Calculated properties

Within PBE, Ni2Pt [Immm] (on the lattice of Ru2Pt) is found to have a magnetic moment per atom of 0.6 μB/atom.
Within PBEsol, FeCoNi2 [F-43m] is found to have a magnetic moment per atom of 1.4 μB/atom.
Within PBE+D3(BJ), HfMo2ReS8 [P3m1] (-4.5% uniaxial strain along [0001], other dimensions held) is found to have a magnetic moment per atom of 0.0 μB/atom.
Ca4V2O7 [Cmce] was studied in PBE+U, where its magnetic moment per atom equals 0.0 μB/atom.
FeCo7 [P-6m2] (+1.6% biaxial strain in the (0001) plane, other dimensions held) was studied in PBEsol, where its magnetic moment per atom equals 1.7 μB/atom.
Within PBEsol, CaMnSbBr [Pmm2] (remark: not the ground state) is found to have a magnetic moment per atom of 1.2 μB/atom.
Within PBEsol, HfZr2CrF12 [R-3m] (+2.4% biaxial strain in the (0001) plane) (remark: doubtful) is found to have a magnetic moment per atom of 0.3 μB/atom.
Within r2SCAN, CoCr2O4 [F-43m] (-1.5% biaxial strain in the (111) plane) is found to have a magnetic moment per atom of 0.9 μB/atom. Experiment gives unstrained CoCr2O4 (spinel, Fd-3m) a saturation moment per atom of 0.0257 μB.
Within PBE+U, Li2Mn3RhO8 [R-3m] is found to have a magnetic moment per atom of 0.7 μB/atom.
Cr2GeO4F2 [Pnma] was studied in vdW-DF-C09 (remark: not the ground state), where its magnetic moment per atom equals 0.7 μB/atom.
CuGeO2 [Cm] was studied in rev-vdW-DF2, where its magnetic moment per atom equals 0.1 μB/atom.
Within WC+SOC, RhCo [Pm-3m] is found to have a magnetic moment per atom of 1.5 μB/atom.
LaMnRuSi2 [I-4m2] (+1.5% uniaxial strain along [100]) was studied in LDA, where its magnetic moment per atom equals 0.5 μB/atom.
Heusler MnNi2Si was studied in PBEsol, where its magnetic moment per atom equals 0.9 μB/atom.
SrMnO3 [Pm-3m] was studied in LDA (VWN) (remark: not the ground state), where its magnetic moment per atom equals 0.6 μB/atom.
Cr4AlSnC2 [P-6m2] was studied in LAK, where its magnetic moment per atom equals 0.7 μB/atom.
Within revPBE, Mn2Fe5Pt [Amm2] is found to have a magnetic moment per atom of 2.1 μB/atom.
CuSnO2 [Imma] (+2% biaxial strain in the (100) plane) was studied in PBEsol, where its magnetic moment per atom equals 0.1 μB/atom.
Within AM05, LaVO3 [R-3c] (+1.5% shear strain between [11-20] and [1-100]) is found to have a magnetic moment per atom of 0.4 μB/atom.
Within PBE, TiAu2 [I4/mmm] is found to have a magnetic moment per atom of 0.1 μB/atom.
Co2NiAl [I4/mmm] (+2.25% shear strain between [100] and [001]) was studied in RPBE, where its magnetic moment per atom equals 0.7 μB/atom.
HfNb2TiO8 [Cmm2] was studied in LAK, where its magnetic moment per atom equals 0.2 μB/atom.
Zn2Fe3NiO8 [R-3m] was studied in PBE+U, where its magnetic moment per atom equals 1.1 μB/atom.
Within PBE, Ru3HgC [Pm-3m] (remark: doubtful) is found to have a magnetic moment per atom of 0.2 μB/atom.